Simulation summary

r²SCAN run on tetragonal CuIn₃Sb₂Te₂ in P-4m2, tetragonal finished: cell volume per atom = 32.8 Å³/atom
r2SCAN+rVV10 run on Cu(100)/K₂S(110) stack, fit 3 finished: minimum interfacial distance = 2.46 Å, interface dipole = 2.70 eV
r2SCAN+rVV10 with HSE06 band edges run on P63/mmc C(0001) on R-3m KNdS2(10-14) (remark: this method failed a lab check: a barrier's change between two metals on one substrate; 4f levels left out) finished: n-type Schottky barrier height = 2.29 eV, p-type Schottky barrier height = 0.785 eV
r2SCAN+rVV10 run on Fm-3m Au(111) on Fm-3m Li2O(111) (remark: this method failed a lab check: work of separation) finished: interface separation energy = 0.661 J/m²
a dielectric-dependent hybrid + SOC run on KTaO₃/LaScO₃ heterojunction, coherently strained to (001)-oriented BaSn₀.₅Ge₀.₅O₃ (remark: this method failed a lab check: barrier for electrons) finished: CBO (LaScO₃ relative to KTaO₃) = 2.49 eV
r²SCAN run on orthorhombic Rh₇Ir₅ in Cmmm, orthorhombic finished: compression modulus = 323 GPa
r2SCAN+rVV10 with HSE06 band edges run on Te(10-10) covered by Zr₂N₂S(0001) finished: VBO (Zr₂N₂S relative to Te) = -0.778 eV, CBO (Zr₂N₂S relative to Te) = 0.241 eV
r²SCAN run on Rh3Nb on amorphous SiO2 (remark: a learned potential made the glass) finished: effective work function (EWF) = 4.31 eV, Φm of the separated electrode = 4.49 eV, ideal work of separation with unrelaxed surfaces = 0.903 J/m²
r2SCAN+rVV10 with HSE06 band edges run on CuInSe₂(101) covered by BaPdS₂(010), fit 2 finished: VBO (BaPdS₂ relative to CuInSe₂) = -0.196 eV, CBO (BaPdS₂ relative to CuInSe₂) = 0.265 eV
r2SCAN+rVV10 run on SnTe(111)/GaAs(111)A stack, fit 3 finished: interface separation energy = 0.506 J/m², minimum interfacial distance = 2.69 Å, interface dipole = -0.0493 eV
r2SCAN+rVV10 run on LaMg₃(110)/Ti₂AlN(0001) stack, fit 2 finished: interface separation energy = 2.88 J/m², minimum interfacial distance = 2.91 Å, work function of LaMg₃ minus that of Ti₂AlN = -1.20 eV
r2SCAN+rVV10 run on Pm-3m CsBr(110) on P63/mmc CaIn2P2(0001) finished: interface separation energy = 0.377 J/m², minimum interfacial distance = 2.75 Å, interface dipole = -2.35 eV
r2SCAN+rVV10 with HSE06 band edges run on Pt(111) contact on BiCuS₂(001) (remark: this method failed a lab check: a barrier's change between two metals on one substrate) finished: n-type Schottky barrier height = 0.236 eV, p-type Schottky barrier height = 0.966 eV
r2SCAN+rVV10 run on TiN(100)/Cu₂ZnGeS₄(110) stack (remark: this method failed a lab check: work of separation) finished: interface separation energy = 0.685 J/m²
r2SCAN+rVV10 run on In₄Sn₃O₁₂(01-1)/TiO₂(110) [P4₂/mnm] stack finished: interface separation energy = 1.15 J/m², minimum interfacial distance = 1.89 Å, interface dipole = 0.0637 eV
r2SCAN+rVV10 with HSE06 band edges run on Cd(0001) contact on cubic HfO₂(111) (remark: this method failed a lab check: a barrier's change between two metals on one substrate) finished: n-type Schottky barrier height = 1.23 eV, p-type Schottky barrier height = 4.20 eV
r2SCAN+rVV10 run on hexagonal C(0001)/Cu(110) stack, fit 4 finished: interface separation energy = 0.537 J/m², minimum interfacial distance = 2.45 Å, work function of C minus that of Cu = -0.0965 eV
r²SCAN run on orthorhombic ordered CdSe₀.₂₅S₀.₇₅ in Pmn2₁, orthorhombic finished: mass density = 4.95 g cm⁻³, decomposition energy ΔEd (compound minus competing phases) = 2 meV/atom, E_coh = 2.76 eV per atom
r²SCAN run on FeGa4 in Im-3m finished: E_form = -0.08 eV per atom
r²SCAN run on Al₂O₃ with a Zr₃Pb overlayer (remark: a learned potential made the glass) finished: Φm of the separated electrode = 3.62 eV, ideal work of separation with unrelaxed surfaces = 1.84 J/m²
r2SCAN+rVV10 run on Pbcn V2C(010) on Pnma GeSe(100) finished: minimum interfacial distance = 1.98 Å, interface dipole = -0.448 eV
r2SCAN+rVV10 with HSE06 band edges run on Pd₂Si(0001) contact on Y₆WO₁₂(11-20) (remark: this method failed a lab check: a barrier's change between two metals on one substrate) finished: n-type Schottky barrier height = 1.47 eV, p-type Schottky barrier height = 2.95 eV
r2SCAN+rVV10 run on Re(10-10)/monoclinic ZrO₂(110) stack (remark: this method failed a lab check: work of separation) finished: interface separation energy = 2.04 J/m²
r2SCAN+rVV10 with HSE06 band edges run on Ti₃Al(10-10) contact on MgTe(10-10) (remark: this method failed a lab check: a barrier's change between two metals on one substrate) finished: n-type Schottky barrier height = 1.41 eV, p-type Schottky barrier height = 1.70 eV